{"formula": "MgSrP3O2N5", "sg": "P21/c, #14", "xc": "r²SCAN with spin–orbit coupling", "spin-orbit-induced spin splitting in the valence band [meV]": 0.00, "spin-splitting coefficient α_VB [eV Å]": 0.00, "conduction band spin-splitting energy [meV]": 0.00, "SOC-induced spin-splitting parameter α (conduction band) [eV Å]": 0.00}
{"formula": "BiNa2KBr6", "sg": "R3, #146", "xc": "r²SCAN with spin–orbit coupling", "spin-orbit-induced spin splitting in the valence band [meV]": 98, "conduction band spin-splitting energy [meV]": 71}
{"formula": "Sr3IO6", "sg": "R-3", "xc": "r²SCAN with spin–orbit coupling", "spin-orbit-induced spin splitting in the valence band [meV]": 0.00, "spin-splitting coefficient α_VB [eV Å]": 0.00, "conduction band spin-splitting energy [meV]": 0.00, "SOC-induced spin-splitting parameter α (conduction band) [eV Å]": 0.00}
{"formula": "CsLi2SbS4", "sg": "I-42m", "xc": "r²SCAN with spin–orbit coupling", "spin-orbit-induced spin splitting in the valence band [meV]": 0.00, "conduction band spin-splitting energy [meV]": 0.00}